Calculated properties

an SnS-type monolayer of PbSnSe2 (Sn and Se above, Pb and Se below) (in a form with no polar shift, on its own relaxed lattice) was studied in PBEsol (remark: not checked against measurements), where its energy measured from that of the polar phase equals 0.17 meV per 4-atom cell.
an SnS-type monolayer of SnSiSeTe (Si and Se above, Sn and Te below) (in a form with the polar displacement turned along the zigzag axis, on the polar form's lattice) was studied in r2SCAN (remark: not checked against measurements; the gap closes away from the polar form, so it's sensitive to the k-mesh), where its energy measured from that of the polar phase equals 845.67 meV per 4-atom cell.